DFT results

Co₃Ni₂Pd (No. 164) | SevenNet-l3i5 (machine-learned potential) | lowest ω_opt(Γ) (< 0 if imaginary) 63.50 cm-1
ZrSi₅N₈ (No. 6) | DFT-PBE | calculated band-gap energy 2.60 eV
ZnSnAs₂ (No. 115) | PBE0 | calculated band-gap energy 0.97 eV [experimental value: ZnSnAs2 (sphalerite): band gap 0.7 eV (298 K, approximate, high-temperature form)]
wurtzite InN (P63mc), -2.25% biaxial strain in the (0001) plane | DFT-PBEsol | relative change in the (0001) interplanar spacing 1.760 %